Simulation summary

DFT-r2SCAN gives orthorhombic Sr2AgAu [Pmc21] a stiffness matrix element C11 of 60.2 GPa, a stiffness matrix element C12 of 29.9 GPa, a stiffness matrix element C13 of 30.7 GPa, a stiffness matrix element C22 of 54.8 GPa, a stiffness matrix element C23 of 23.5 GPa and a stiffness matrix element C33 of 51.4 GPa.

DFT-r2SCAN predicts that hexagonal Er2Mn12P7 [P-6] has an average Bader charge of Er of 1.61 e, an average Bader charge of Mn of 0.57 e and an average Bader charge of P of -1.45 e.

DFT-r2SCAN predicts that Ti2Ni9Sn [P4/mmm] has a real permittivity ε′ at 633 nm of -8.7 and an imaginary part of the relative permittivity at 633 nm of 35.

DFT-r2SCAN gives orthorhombic YZn2Sn2 [Cmcm] a lightness (L*) of 83, an a* coordinate in CIELAB color space of 0.00, a b* coordinate in CIELAB colour space of -3 and a CIELAB chroma C* of 3.

r2SCAN+rVV10 shifted to the HSE06 gap predicts that Ba2AlPaS6 [Fm-3m] has a zero-frequency electronic refractive index of 2.49, an electronic contribution to the dielectric constant of 6.18, a refractive index n (λ = 589 nm) of 2.67, a direct-transition absorption onset at α = 1 × 10⁴ cm⁻¹ of 2.91 eV, a calculated onset–gap separation (E_onset − E_gap) of 0.61 eV and a direct-transition absorption onset at α = 10 × 10⁴ cm⁻¹ of 3.05 eV.

DFT-r2SCAN gives rhombohedral RhRuF6 [R-3] an EFG Vzz (F) of 16.6 ×10²¹ V/m² and a (Vxx − Vyy)/Vzz at the F site of 0.49.

DFT-r2SCAN predicts that HfMn6GaSn5 [P-6m2] has a number of 5d electrons per hafnium atom in filled states of 3.1, a Hf 5d-band center vs. EF (occupied states) of -2.10 eV, a number of 3d electrons per manganese atom in filled states of 5.7, a Mn 3d-band center vs. EF (occupied states) of -2.66 eV, a number of 4s electrons per gallium atom in filled states of 1.3 and a Ga 4s-band center vs. EF (occupied states) of -6.77 eV.

DFT-r2SCAN predicts that rhombohedral Fe3Al13 [R3c] has a reflectance at 450 nm of 54 %, a reflectance at 550 nm of 53 %, a reflectance at 633 nm of 56 % and a reflectance at 650 nm of 56 %.

DFT-HSE06 gives hexagonal CoRh3 [P-6m2] a calculated VBM–CBM gap of 0.0 eV.

r2SCAN+rVV10 shifted to the HSE06 gap gives orthorhombic barium thioaluminate [Cccm] a refractive index na at 589 nm of 2.13, a refractive index along the b axis at 589 nm of 2.09 and a refractive index nc at 589 nm of 2.10.

DFT-r2SCAN predicts that triclinic BaAg(SeO4)2 [P-1] has an electron effective mass at 9° from the a axis of 7.0 m_0.

DFT-r2SCAN gives orthorhombic NbPt6Cu5 [Cmmm] a density of states at the Fermi level with spin-orbit coupling of 0.35 per eV per atom and a cohesive energy with SOC of 5.06 eV atom⁻¹.

r2SCAN+rVV10 predicts that monoclinic NpI2Br [C2/m] has an electron effective mass in a direction tilted 11 degrees from the c axis of 6.3 m_0, an electron effective mass m* along a direction tilted 11° from the reciprocal axis a* of 8.9 m_0 and a me* along b of 20 m_0.

r2SCAN+rVV10 gives Ba2In5P5 [Pnma] a me* along b of 0.27 m_0, a conduction-band effective mass along c of 0.57 m_0 and an electron effective mass along [100] of 1.5 m_0.

DFT-r2SCAN predicts that orthorhombic CaMgIr [Pnma] has a B0 of 74 GPa.

r2SCAN shifted to the HSE06 gap gives monoclinic Sm2DyErN4 [P2/m] (remark: 4f levels left out) a calculated onset–gap separation (E_onset − E_gap) of 0.24 eV, a direct-transition absorption onset at α = 10 × 10⁴ cm⁻¹ of 1.10 eV, a direct optical absorption coefficient α at λ = 589 nm of 22 per μm and a limiting efficiency of a 0.5-micrometre-thick solar cell based on the direct absorption spectrum of 20.9 %.